Calculated properties

orthorhombic ordered Ta0.5Nb0.5AsO5 in No. 38 by HISS → bulk modulus K 119 GPa